TO phonon, by material and method

rock-salt RbI (Fm-3m)
- calculated, DFT (PBE): 64.8 cm⁻¹
- calculated, MS2: 72.1 cm⁻¹
- calculated, DFT (PBEsol): 73.5 cm⁻¹
- calculated, PBE0: 67.5 cm⁻¹
- calculated, r²SCAN+D4: 77.6 cm⁻¹
- calculated, vdW-DF3-opt2: 81.5 cm⁻¹
- calculated, r2SCAN meta-GGA: 74.8 cm⁻¹
- calculated, HSE06 hybrid DFT: 67.3 cm⁻¹
- experiment: 75 cm⁻¹ (infrared reflectivity oscillator fit)
- experiment: 74.3 cm⁻¹ (table mostly at 300 K)
- experiment: 77 cm⁻¹
- experiment: 74.32 cm⁻¹

fluorite ZrO2
- calculated, revPBE+D3: 240 cm⁻¹
- calculated, rVV10: 230 cm⁻¹
- calculated, DFT-LDA: 264 cm⁻¹
- calculated, r2SCAN meta-GGA: 243 cm⁻¹
- calculated, PBE0: 254 cm⁻¹
- calculated, HSE06 hybrid DFT: 254 cm⁻¹
- calculated, DFT (PBE): 218 cm⁻¹
- calculated, vdW-DF2: 206 cm⁻¹
- experiment: 354 cm⁻¹ (fluorite)

zinc-blende HgSe (F-43m)
- calculated, DFT (PBEsol): 124 cm⁻¹
- calculated, DFT (PBE): 110 cm⁻¹
- calculated, PBE0: 118 cm⁻¹
- calculated, DFT-LDA: 132 cm⁻¹
- calculated, r2SCAN meta-GGA: 115 cm⁻¹
- calculated, PET-OMat, harmonic, on a structure that the potential relaxed and DFT didn't: 115 cm⁻¹
- calculated, HSE06 hybrid DFT: 119 cm⁻¹
- calculated, LAK: 96.2 cm⁻¹
- experiment: 130 cm⁻¹ (zinc blende, 298 K, resonance Raman scattering)

B1 RbBr
- calculated, DFT (PBEsol): 85.2 cm⁻¹
- calculated, HSE06 hybrid DFT: 79.6 cm⁻¹
- calculated, B3LYP: 75.3 cm⁻¹
- calculated, DFT (PBE): 76.1 cm⁻¹
- calculated, DFT-LDA: 99.3 cm⁻¹
- calculated, rev-vdW-DF2: 91.5 cm⁻¹
- calculated, optB86b-vdW: 92.9 cm⁻¹
- calculated, MS2: 84.7 cm⁻¹
- experiment: 90 cm⁻¹ (far-infrared spectroscopy)
- experiment: 89.3 cm⁻¹ (infrared absorption maximum)